Simulation summary

fluorinated β-Ga$_2$O$_3$ (010) surface with an F coverage of 11.6 nm⁻², ligand transfer F* + SiBr4 → Br* + SiFBr3, which hands Br to a top Ga atom (originally bonded to 3 F and 2 O), 1.37 nm² cell | HSE06-D3(BJ)//r2SCAN+rVV10 (remark: r2SCAN+rVV10 missed its lab check on barriers; a more strongly bound state lies off this path; the saddle covers only part of the step; the surface is metastable, as it has a lower form) | E$_a$,overall (largest rise from any state to a later one, incl. desorption): 0.71 eV
inward diffusion of B at the Mo(111) surface, 1.9 B atoms/nm², from its most stable site up to 2.15 Å deep to that 2.15 to 4.3 Å deep | r2SCAN+rVV10 on rescaled rev-vdW-DF2 geometries (remark: not checked against measurements; a host atom moved far off its site) | overall ΔE‡ (no ZPE correction): 2.24 eV
fluorine outdiffusion at the tungsten (110) surface, the most weakly bound atom of an adsorbed layer of 10.5 F atoms/nm² (6 per cell), with the others left on the surface, from its most stable site up to 2.15 Å deep to that on the surface | BEEF-vdW on rescaled rev-vdW-DF2 geometries (remark: not checked against measurements; the saddle leads to a state with another adatom moved) | overall ΔE‡ (no ZPE correction): 0.10 eV
alpha-AlF$_3$ (01$\bar{1}$2) slab with one surplus AlF$_3$ formula unit on the surface, ligand transfer F* + Ga(NMe2)3 → NMe2* + GaF(NMe2)2, which hands NMe2 to the added Al atom (originally bonded to 5 F), 1.92 nm² cell | rev-vdW-DF2//r2SCAN+rVV10 (remark: r2SCAN+rVV10 missed its lab check on barriers; a higher saddle may lie on the way; the product has a lower form; the saddle may be that of another motion) | E$_a$,overall (largest rise from any state to a later one, incl. desorption): 2.51 eV
Ge(110) with one F on each top Ge atom, etch step (*Ge)GeF3 + H(g) → *Ge• + GeHF3(g) (H• breaking the last Ge-Ge back bond; once the site has reacted with 2 F2), 1.36 nm² cell | HSE06-D3(BJ)//r2SCAN+rVV10 with a ωB97M-V cluster correction (remark: r2SCAN+rVV10 missed its lab check on barriers; a barrierless path may exist; other bonds change too; semilocal DFT tends to lower or remove radicals' barriers) | E$_a$,overall (largest rise from any state to a later one, incl. desorption): 0.71 eV
H diffusion into the Rh(100) surface, the most weakly bound atom of an adsorbed layer of 10.4 H atoms/nm² (6 per cell), with the others left on the surface, from its most stable site up to 2.15 Å deep to that 2.15 to 4.3 Å deep | r2SCAN+rVV10 on rescaled rev-vdW-DF2 geometries (remark: not checked against measurements; the saddle leads to a state with another adatom moved) | overall ΔE‡ (no ZPE correction): 0.34 eV
α-cristobalite SiO$_2$(101) with a single-silanol density of 4.9 nm⁻², reaction Sn-O-H* + Zr(NMe2)4 → Sn-O-Zr(NMe2)3* + HNMe2 (next cycle's ligand exchange; following O-H* + SnCl4 → O-SnCl3* + HCl and then O-SnCl3* + H2O → O-SnCl2(OH)* + HCl and then O-SnCl2(OH)* + H2O → O-SnCl(OH)2* + HCl and then O-SnCl(OH)2* + H2O → O-Sn(OH)3* + HCl; the grafted Sn is bonded to one O and one OH of the surface), 1.63 nm² cell | HSE06-D3(BJ)//r2SCAN+rVV10 with a ωB97M-V cluster correction (remark: r2SCAN+rVV10 missed its lab check on barriers; no saddle was found; the barrier from the intact adsorbed state is unknown; the starting surface has a lower form) | overall ΔE‡ including the desorption step (greatest rise from any state to any that follows it): 1.28 eV
F diffusion into the Al-terminated NiAl(100) surface, the most weakly bound atom of an adsorbed layer of 4.5 F atoms/nm² (3 per cell), with the others left on the surface, from its most stable site on the surface to that up to 2.15 Å deep | r2SCAN+rVV10 on rescaled rev-vdW-DF2 geometries (remark: not checked against measurements; metastable, as a structure with another adatom moved lies lower; the saddle leads to a state with another adatom moved) | overall ΔE‡ (no ZPE correction): 4.79 eV
outward diffusion of F at the Si-terminated NiSi2(111) surface, the most weakly bound atom of an adsorbed layer of 5.9 F atoms/nm² (3 per cell), with the others left on the surface, from its most stable site 2.58 to 5.16 Å deep to that up to 2.58 Å deep | RPBE on rescaled rev-vdW-DF2 geometries (remark: not checked against measurements; a whole plane shifted sideways, so it may depend on the slab's size) | overall ΔE‡ (no ZPE correction): 0.60 eV
(01$\bar{1}$2) GaF$_3$ at the fivefold site, ligand transfer F* + AlCl(CH3)2 → CH3* + AlFCl(CH3), which hands CH3 to a top Ga atom (originally bonded to 5 F), 2.01 nm² cell | RPBE//r2SCAN+rVV10 (remark: r2SCAN+rVV10 missed its lab check on barriers; a more strongly bound state lies off this path) | E$_a$,overall (largest rise from any state to a later one, incl. desorption): 0.87 eV
N diffusion away from the bulk at the Si-terminated TaSi$_2$(10$\bar{1}$2) surface, the most weakly bound atom of an adsorbed layer of 4.9 N atoms/nm² (5 per cell), with the others left on the surface, from its most stable site up to 2.15 Å deep to that on the surface | r2SCAN+rVV10 on rescaled rev-vdW-DF2 geometries (remark: not checked against measurements) | overall ΔE‡ (no ZPE correction): 0.56 eV
NH$_2$/OH/NH-terminated a-Si$_2$N$_2$O (1.7, 3.4 and 3.4 groups/nm², respectively), etch step (*N)(*O)2Si(OH) + H2O(g) + H2O(g) → (*N)(*O)Si(OH)2 + *OH + H2O(g) (H2O breaking the Si-O back bond, with a second H2O as the proton's relay), at the Si that starts bonded to O at 1.62, O at 1.63, O at 1.63 and N at 1.71 Å, whose 1.63 Å bond breaks, 1.18 nm² cell | RPBE//r2SCAN+rVV10 (remark: r2SCAN+rVV10 missed its lab check on barriers; a better way to the gas may need less; its edge-sharing tetrahedra may be unusually reactive; one patch of a glass that a learned potential made; one site of one small amorphous model; the surface is metastable, as it has a lower form) | effective activation energy E$_a$,eff (largest rise from any state to any subsequent state, desorption included): 1.28 eV
inward diffusion of B at the ferromagnetic Ni(111) surface, 2.1 B atoms/nm², from its most stable site on the surface to that up to 2.15 Å deep | BEEF-vdW on rescaled rev-vdW-DF2 geometries (remark: not checked against measurements) | overall ΔE‡ (no ZPE correction): 0.84 eV
amorphous-phase AlOF, ligand transfer F* + Zn(C2H5)2 → C2H5* + ZnF(C2H5), which hands C2H5 to a top Al atom (originally bonded to 4 F and 2 O), 1.39 nm² cell | ωB97M-V//r2SCAN+rVV10 (remark: r2SCAN+rVV10 missed its lab check on barriers; a more strongly bound state lies off this path; one site of one small amorphous model; the ligand ends on another atom; the starting site has a lower form) | E$_a$,overall (largest rise from any state to a later one, incl. desorption): 1.92 eV
hydroxylated HfO$_2$ (monoclinic) ($\bar{1}$11), 2.3 terminal + 2.3 bridging OH/nm^2, reaction O-H* + Fe(iPr-amd)2 → O-Fe(iPr-amd)* + HiPr-amd (first ligand exchange; iPr-amd = N,N'-diisopropylacetamidinato), 1.31 nm² cell | r2SCAN+rVV10 (remark: this method missed its lab check on barriers) | E$_a$,overall incl. desorption (largest energy increase from any state to a later one): 1.30 eV
fluorine outdiffusion at the copper (111) surface, the most weakly bound atom of an adsorbed layer of 5.9 F atoms/nm² (3 per cell), with the others left on the surface, from its most stable site up to 2.15 Å deep to that on the surface | BEEF-vdW on rescaled rev-vdW-DF2 geometries (remark: not checked against measurements; a host atom moved far off its site; metastable, as a structure with another adatom moved lies lower; a lower route may have been missed; the saddle leads to a state with another adatom moved) | overall ΔE‡ (no ZPE correction): 0.06 eV
amorphous Ta$_2$O$_5$ with a surface OH concentration of 4.7 per nm², reaction O-Ti(OiPr)3* + H2O → O-Ti(OH)(OiPr)2* + iPrOH (co-reactant's ligand exchange; following O-H* + Ti(OiPr)4 → O-Ti(OiPr)3* + iPrOH; the grafted Ti is bonded to two O and one OH of the surface), 1.27 nm² cell | RPBE//r2SCAN+rVV10 (remark: r2SCAN+rVV10 missed its lab check on barriers; one patch of a glass that a learned potential made; the barrier may be largely the molecule's release from another site; the path ends above the lowest product, and the step's own rise may be far lower) | E$_a$,overall incl. desorption (largest energy increase from any state to a later one): 0.40 eV
diffusion of subsurface H toward the Si/Ti-terminated Ti$_5$Si$_3$(0001) surface, 2.1 H atoms/nm², from its most stable site up to 2.15 Å deep to that on the surface | BEEF-vdW on rescaled rev-vdW-DF2 geometries (remark: not checked against measurements) | overall ΔE‡ (no ZPE correction): 0.02 eV
H diffusion into the Si-terminated ZrSi$_2$(021) surface, axes c < a < b, the most weakly bound atom of an adsorbed layer of 9.8 H atoms/nm² (6 per cell), with the others left on the surface, from its most stable site up to 2.58 Å deep to that 2.58 to 5.16 Å deep | rev-vdW-DF2 (remark: not checked against measurements) | overall ΔE‡ (no ZPE correction): 0.36 eV | ZPE(TS) − ZPE(IS): -0.03 eV | frequency factor at 300 °C: 8.9e+12 s⁻¹
(100) ScF$_3$ at the fivefold site, ligand transfer F* + SiCl(CH3)3 → Cl* + SiF(CH3)3, which hands Cl to a top Sc atom (originally bonded to 5 F), 1.62 nm² cell | rev-vdW-DF2//r2SCAN+rVV10 (remark: r2SCAN+rVV10 missed its lab check on barriers; a more strongly bound state lies off this path) | E$_a$,overall (largest rise from any state to a later one, incl. desorption): 0.81 eV
(0001) LaF$_3$, ligand transfer F* + BF2Cl → Cl* + BF3, which hands Cl to a top La atom (originally bonded to 9 F), 1.33 nm² cell | rev-vdW-DF2//r2SCAN+rVV10 (remark: r2SCAN+rVV10 missed its lab check on barriers; a higher saddle may lie on the way; a lower path may exist; a more strongly bound state lies off this path) | E$_a$,overall (largest rise from any state to a later one, incl. desorption): 0.41 eV
outward diffusion of N at the Al-terminated θ-CuAl2(001) surface, the most weakly bound atom of an adsorbed layer of 9.6 N atoms/nm² (7 per cell), with the others left on the surface, from its most stable site 2.15 to 5 Å deep to that up to 2.15 Å deep | BEEF-vdW on rescaled rev-vdW-DF2 geometries (remark: not checked against measurements; the layer reconstructs the surface, and other reconstructions may be lower; a whole plane shifted sideways, so it may depend on the slab's size; metastable, as a structure with another adatom moved lies lower; a lower minimum on the inner side makes the barrier from there higher; the saddle leads to a state with another adatom moved) | overall ΔE‡ (no ZPE correction): 1.06 eV
hydroxylated α-Al$_2$O$_3$(1$\bar{1}$02) with 4.1 terminal and 4.1 bridging OH per nm², etch step *Al + *OH + HCl(g) → *Al-Cl + H2O(g) (HCl turning OH into H2O), 1.22 nm² cell | HSE06-D3(BJ)//r2SCAN+rVV10 (remark: not checked against measurements; a better way to the gas may need less; no saddle was found) | effective activation energy E$_a$,eff (largest rise from any state to any subsequent state, desorption included): 1.58 eV
inward F transport at the CsCl-type RuSi(110) surface terminated by both Ru and Si, 1.4 F atoms/nm², from its most stable site up to 2.15 Å deep to that 2.15 to 4.3 Å deep | RPBE on rescaled rev-vdW-DF2 geometries (remark: not checked against measurements; the shallow and deep sites lie at nearly one depth; a host atom moved far off its site; metastable, as a structure with a displaced host atom lies lower) | overall ΔE‡ (no ZPE correction): 0.05 eV